First-principles data

Calculations on the reaction HfCp(NMe2)3 → C11H22HfN3* + H* (by C-H scission; HfCp(NMe2)3 = (cyclopentadienyl)tris(dimethylamido)hafnium) at a full inhibitor layer of butylphosphonic acid (bound by BuPO3H2 → PC4H10O3* + ½ H2; 5.4 per nm²), less one molecule per cell, on bare W(110) surface (1.48 nm² supercell) with r2SCAN+rVV10 (remark: not checked against measurements; from a constrained structure, not a true saddle; the reference layer relaxed to a lower form) yield an apparent activation energy relative to the separated reactants of 5.17 eV, an activation barrier from the adsorbed state of 5.80 eV and a ΔE_TS, inhibited minus uninhibited surface, each at its best site of 8.38 eV.

With optB88-vdW//r2SCAN+rVV10, we obtain for the reaction N-H* + MoO2Cl2 → N-MoO2Cl* + HCl at a full inhibitor layer of 2,2,6,6-tetramethyl-3,5-heptanedione (enol) (bound by Hthd + NH2* → C11H19O2* + NH3; 1.7 per nm²), less one molecule per cell, on NH2/NH-terminated amorphous Si3N4 (4.3 NH2/nm², 4.3 NH/nm²) (1.16 nm² supercell) (remark: not checked against measurements; its edge-sharing tetrahedra may be unusually reactive; one patch of a glass that a learned potential made; the reference layer relaxed to a lower form; the slab has a lower form) an apparent activation energy relative to the separated reactants of -0.14 eV, an activation barrier from the adsorbed state of 1.05 eV, a reaction energy from the separated reactants to the adsorbed products of -0.50 eV and a reaction energy including product desorption, relative to the separated reactants of -0.06 eV.

With r2SCAN+rVV10, we obtain for the reaction O-[C3H9Si]* + MoO2Cl2 → O-MoO2Cl* + [C3H9Si]Cl at a full inhibitor layer of hexamethyldisilazane (bound by SiMe3(NHSiMe3) + H* → SiC3H9* + SiC3H11N; 2.8 per nm²), less one molecule per cell, on amorphous SiO2 surface with an OH density of 4.1 nm⁻² (1.45 nm² supercell) (remark: not checked against measurements; one patch of a glass that a learned potential made; the slab has a lower form) an apparent activation energy relative to the separated reactants of 0.93 eV, an activation barrier from the adsorbed state of 1.45 eV, a reaction energy from the separated reactants to the adsorbed products of -0.43 eV and a reaction energy including product desorption, relative to the separated reactants of 0.21 eV.

With optB88-vdW//r2SCAN+rVV10, we obtain for the reaction [C2H3O2]* + TiCl4 → Cl* + [C2H3O2]TiCl3* at a full inhibitor layer of acetic acid (bound by AcOH → C2H3O2* + ½ H2; 7.6 per nm²), less one molecule per cell, on bare Ru(0001) (1.57 nm² cell) (remark: not checked against measurements; from a constrained structure, not a true saddle) an apparent activation energy relative to the separated reactants of -0.31 eV and an activation barrier from the adsorbed state of 0.43 eV.